Calculated properties

## trigonal TiSn2NbSe8 (P3m1), -1% biaxial strain in the (0001) plane
r2SCAN+rVV10 results
density of states within about 0.4 eV of the Fermi level: 0.270 states/eV per atom
energy relative to the unstrained cell: 2.232 meV/atom
mean in-plane stress, positive in tension: -1.516 GPa

## K2NaLaF6 (I4/m), -1.5% biaxial strain in the (001) plane
SevenNet-l3i5 (machine-learned potential) results
volume: 18.3 Å³/atom

## Ga2Al4As3Bi3 (P3m1)
PET-OMat-S (machine-learned potential) results
shear modulus (Hill average): 25.71 GPa
Young's modulus (Hill average): 64.91 GPa
elastic constant C11: 80.44 GPa
elastic constant C12: 27.83 GPa
elastic constant C13: 25.20 GPa
elastic constant C33: 93.15 GPa

## triclinic C4H6Cl10Ge4 (P-1), -1% uniaxial strain along [010]
rVV10 results
volume: 18.9 Å³/atom

## tetragonal Pd5Cu3 (P4/mmm)
r2SCAN meta-GGA results
volume: 13.7 Å³/atom

## triclinic Ge4RuP4 (P1), -2.25% uniaxial strain along [100]
DFT (PBEsol) results
volume: 17.8 Å³/atom

## orthorhombic SeOF2 (Pca2_1)
DFT-LDA results
formation energy: -1.38 eV/atom

## orthorhombic Ni4InSn2Sb (Pmm2)
DFT (PBEsol) results
bulk modulus: 125 GPa

## L21 Ni2CuSn
DFT-LDA results
density of states within about 0.2 eV of the Fermi level: 0.506 states/eV per atom
mean Fermi velocity: 6.575 10⁵ m/s

## monoclinic C6H2F4 (P2_1/c), at 6 GPa
PET-OMat-S+D3(BJ) (machine-learned potential) results
remark: without LO-TO splitting
highest zone-center phonon: 3269 cm-1

## monoclinic Fe7Pb7F34 (C2/m)
PBEsol0 results
remark: not the ground state
magnetic moment: 0.71 μB/atom

## tetragonal CaHfPb2O6 (P4mm)
TASK results
calculated smallest direct gap: 2.483 eV

## tetragonal Rb5AgO2S (P4/mmm)
DD-r2SCANH results
calculated smallest direct gap: 3.852 eV

## tetragonal ordered CdS0.25Se0.5Te0.25 (P4/mmm)
SG4 results
elastic constant C33: 123.0 GPa
elastic constant C44: 24.31 GPa
Poisson's ratio (Hill average): 0.309
longitudinal speed of sound in a polycrystal: 3.958 km/s
transverse speed of sound in a polycrystal: 2.080 km/s
elastic Debye temperature: 244.0 K

## monoclinic PbPtO4 (P2/m)
MS-B86bl results
volume: 12.8 Å³/atom

## monoclinic Ba2Ir3O8 (C2/m), -1.2% biaxial strain in the (001) plane
r2SCAN meta-GGA results
longest distance from Ir to its first shell of neighbours: 2.107 Å
strain normal to the (001) plane: 1.209 %